Computed values

When Mn_6 cluster supported on a MoS2 monolayer (lowest-energy non-flat-lying structure) is calculated with r2SCAN+rVV10, the shortest Mn-Mn distance in the cluster is 2.51 Å, the nearest-neighbor distance to a surface S atom is 2.19 Å, the sum of the Bader charges of the cluster atoms is 2.68 e, the total Hirshfeld spin moment of the cluster is 2.6 μB and the adhesion energy of the cluster to the support, without cluster relaxation energy (positive = attractive) is 4.30 eV.

We ran PBEsol on Mn_3 on clean distorted-cubic TaN(100) (lowest-energy non-flat-lying structure) (remark: a soft, vacancy-free slab, unlike the real crystal) and found that its shortest Mn-Mn distance in the cluster is 2.20 Å, its nearest-neighbor distance to a surface N atom is 1.98 Å, its sum of the Bader charges of the cluster atoms is 0.16 e, its total Hirshfeld spin moment of the cluster is 8.7 μB and its adhesion energy of the cluster to the support, without cluster relaxation energy (positive = attractive) is 4.65 eV.